* PbGeSi<sub>3</sub> [C2/m]: MACE-MPA-0 (machine-learned potential) (remark: without LO-TO splitting) highest phonon wavenumber at q = 0 (without LO–TO splitting) 389 cm-1
* Ba3Sr2PbO6 [C2]: MACE-MPA-0+D3(BJ) (machine-learned potential) volume per atom 19.5 Å^3/atom
* AlSbSe [P2<sub>1</sub>/m]: r2SCAN+D3(BJ) average distance from the Sb site to its 3 nearest neighbors 2.779 Å
* Ni<sub>3</sub>Sr<sub>4</sub>Sb [Pmm2]: vdW-DF2 average DOS within approximately ±0.2 eV of the Fermi level 0.612 states/eV per atom
* HfLiRbF<sub>6</sub> [P312]: vdW-DF-C09 C<sub>33</sub> 31.19 GPa, C<sub>44</sub> 15.11 GPa, isotropic Poisson ratio (VRH) 0.323, polycrystalline longitudinal sound velocity 3.230 km/s, transverse sound velocity v<sub>t</sub> of the polycrystalline aggregate 1.651 km/s, θ<sub>D</sub> from elastic constants 214.8 K
* In<sub>6</sub>N<sub>3</sub>PAs<sub>2</sub> [P3m1], P3m1 configuration, 17% heteroatomic pairs: r²SCAN average DOS within approximately ±0.4 eV of the Fermi level 0.101 states/eV per atom, total energy with respect to the P3m1 configuration with 33% unlike-atom pairs -13.29 meV atom⁻¹
* InTi<sub>4</sub>CN<sub>2</sub> [P-6m2]: MACE-MPA-0 (machine-learned potential) volume per atom 12.3 Å^3/atom
* K<sub>2</sub>Mg<sub>2</sub>SbBi [P4mm]: DFT-LDA compression modulus 27 GPa